DFT results

Within r2SCAN+rVV10, the reaction MoCl5 → MoCl4* + Cl* (opening one of the surface's Si-O bonds) on α-cristobalite SiO2(101) with 4.9 OCH3 per nm² (1.63 nm² cell) (remark: not checked against measurements) is found to have an adsorbed-product state energy with respect to the isolated reactants of 0.98 eV.

The reaction O-H* + Ru(C6H6)(chd) → O-Ru(C6H6)(chd·H)* (Ru(C6H6)(chd) = (benzene)(1,3-cyclohexadiene)ruthenium) on TiN(111), with a full layer of O in the places of the next N, and H on one O in three (0.93 nm² cell) was studied in r2SCAN+rVV10 (remark: not checked against measurements), where its E(adsorbed products) − E(separated reactants), with the surface annealed equals -0.56 eV.

Within rev-vdW-DF2//r2SCAN+rVV10, the reaction Ru(EtCp)2 → C14H17Ru* + H* (by C-H scission; Ru(EtCp)2 = bis(ethylcyclopentadienyl)ruthenium) at a full inhibitor layer of 1,2,4-triazole (bound by triazole → C2H2N3* + ½ H2; 5.4 per nm²), less one molecule per cell, on clean Cu(111) (supercell area of 1.48 nm²) (remark: not checked against measurements; the inhibitors move aside, over an unknown barrier) is found to have an adsorbed-product state energy with respect to the isolated reactants of 1.20 eV.

Within ωB97M-V//r2SCAN+rVV10, the reaction O-[C3H9Si]* + MoO2Cl2 → O-MoO2Cl* + [C3H9Si]Cl at a full inhibitor layer of (dimethylamino)trimethylsilane (bound by SiMe3(NMe2) + H* → SiC3H9* + C2H7N; 3.1 per nm²) on surface-hydroxylated (-111)-oriented monoclinic HfO2 carrying 2.3 terminally bound and 2.3 bridged OH per nm² (supercell area of 1.31 nm²) (remark: not checked against measurements) is found to have an adsorbed-product state energy with respect to the isolated reactants of -1.23 eV and an overall reaction energy, separated reactants to separated products of -0.89 eV.

The reaction Ru(tmm)(CO)3 → C7H5O3Ru* + H* (by C-H scission; Ru(tmm)(CO)3 = tricarbonyl(trimethylenemethane)ruthenium) at a full inhibitor layer of butyltrihydroxysilane (bound by Si(nBu)(OH)3 → SiC4H11O3* + ½ H2; 5.1 per nm²), less one molecule per cell, on clean Ru(0001) (supercell area of 1.57 nm²) was studied in optB88-vdW//r2SCAN+rVV10 (remark: not checked against measurements; the reference layer relaxed to a lower form), where its adsorbed-product state energy with respect to the isolated reactants equals 0.43 eV.

Within optB88-vdW//r2SCAN+rVV10, the reaction O-H* + Hf(NMe2)4 → O-Hf(NMe2)3* + HNMe2 (Hf(NMe2)4 = tetrakis(dimethylamido)hafnium) at a full inhibitor layer of 3-hexyne (bound by hexyne + H* → C6H11*; 2.7 per nm²) on amorphous WO3 slab with a surface OH density of 4.1 per nm², modeling the native oxide on tungsten (supercell area of 1.46 nm²) (remark: not checked against measurements; a surface atom is drawn up, over an unknown barrier; may be too low, as electrons probably enter the slab's coarsely sampled conduction band; one patch of a glass that a learned potential made) is found to have an adsorbed-product state energy with respect to the isolated reactants of 0.54 eV and an overall reaction energy, separated reactants to separated products of -0.07 eV.

The reaction [C6H5N]H* + Mo(NtBu)2(NMe2)2 → [C6H5N]Mo(NtBu)2(NMe2)* + HNMe2 (Mo(NtBu)2(NMe2)2 = bis(tert-butylimido)bis(dimethylamido)molybdenum) at a full inhibitor layer of aniline (bound by aniline → C6H6N* + ½ H2; 2.7 per nm²) on clean W(110) (supercell area of 1.48 nm²) was studied in rev-vdW-DF2//r2SCAN+rVV10 (remark: not checked against measurements), where its adsorbed-product state energy with respect to the isolated reactants equals -0.92 eV and its overall reaction energy, separated reactants to separated products equals -0.42 eV.

Within HSE06-D3(BJ)//r2SCAN+rVV10, the reaction Ru(C5H5)* + H2 → RuH* + CpH on β-Si3N4(0001) with 6.0 OH and 6.0 NH per nm², carrying the product of O-H* + RuCp2 → O-Ru(C5H5)* + CpH (supercell area of 1.50 nm²) (remark: not checked against measurements; the slab has a lower form) is found to have an overall reaction energy, separated reactants to separated products of 2.35 eV.

Within r2SCAN+rVV10, the reaction [C4H9S]* + ZnEt2 → Et* + [C4H9S]ZnEt (ZnEt2 = diethylzinc) at a full inhibitor layer of butanethiol (bound by BuSH → C4H9S* + ½ H2; 5.9 per nm²) on bare Mo(110) (1.54 nm² cell) (remark: not checked against measurements) is found to have an overall reaction energy, separated reactants to separated products of 2.77 eV.

The reaction O-H* + Hf(NMe2)4 → O-Hf(NMe2)3* + HNMe2 (Hf(NMe2)4 = tetrakis(dimethylamido)hafnium) at a full inhibitor layer of bis(dimethylamino)dimethylsilane (bound by SiMe2(NMe2)2 + H* → SiC4H12N* + C2H7N; 2.0 per nm²), less one molecule per cell, on model native oxide of Mo: a-MoO3, 4.1 OH nm⁻² (supercell area of 1.46 nm²) was studied in HSE06-D3(BJ)//r2SCAN+rVV10 (remark: not checked against measurements; its electronic state is in doubt; one patch of a glass that a learned potential made), where its adsorbed-product state energy with respect to the isolated reactants equals -3.05 eV and its overall reaction energy, separated reactants to separated products equals -1.91 eV.

Within optB88-vdW//r2SCAN+rVV10, the reaction N-H* + HfCl4 → N-HfCl3* + HCl on Si(100)-(2×1) surface with one NH2 and one H per dimer and all NH2 groups aligned on one side of the row (supercell area of 1.18 nm²) (remark: not checked against measurements) is found to have an overall reaction energy, separated reactants to separated products of 0.38 eV.

Within optB88-vdW//r2SCAN+rVV10, the reaction Si-H* + PH2(tBu) → Si-PH(tBu)* + H2 (PH2(tBu) = (tert-butyl)phosphine) on Si0.5Ge0.5(100)-(2×1), with one H on each dimer atom (1.22 nm² cell) (remark: not checked against measurements; one random arrangement of the alloy; the gaseous product is hardly bound there) is found to have an adsorbed-product state energy with respect to the isolated reactants of -0.16 eV.